Calculated properties

crystal & space group & system & measured & functional & remark & result \\
\hline
Ti$_{2}$Pd$_{3}$ & C2/m, #12 & - & - & DFT-LDA & doubtful: it includes the strain energy of another functional's geometry & energy of formation -0.60 eV per atom \\
Sc$_{2}$Se$_{3}$ & Immm, #71 & - & - & DFT (PBEsol) & without LO-TO splitting & top optical phonon 277 cm⁻¹ \\
Ca$_{3}$MgPBiI$_{2}$ & Pm, #6 & - & - & HSE06 hybrid DFT & - & calculated smallest direct gap 1.067 eV \\
Ga7AsSb6 & R3m & - & - & PET-MAD-S 1.6 (machine-learned potential) & - & elastic constant C44 27.58 GPa; Poisson's ratio (Hill average) 0.249; Vickers hardness (empirical estimate) 4.652 GPa; longitudinal speed of sound in a polycrystal 4.105 km/s; transverse speed of sound in a polycrystal 2.372 km/s; elastic Debye temperature 258.1 K \\
BiSeBr & P21/m & - & BiSeBr (Pnma): optical gap = 1.54 eV (light polarised E perpendicular to c) & vdW-DF3-opt1 & - & calculated band gap 1.20 eV \\
TiAg₂BeS₄ & I4̄2m & under uniaxial strain of -3% in the [100] direction & - & HSE06 hybrid DFT & - & lowest optical phonon at the zone centre (negative if imaginary) 51.16 cm⁻¹ \\
ordered Sn$_{0.25}$Ge$_{0.5}$Si$_{0.25}$Te$_{2}$ & P-4, #81 & - & - & HSE06 hybrid DFT & doubtful: it relaxed to a cell whose proportions differ from the given one's by over 8% & mean electron mass 0.57 electron masses \\
CdInAlSe$_{3}$Te & P1, #1 & +2.4% [100] uniaxial strain & - & HSE06 hybrid DFT & - & calculated smallest direct gap 2.140 eV \\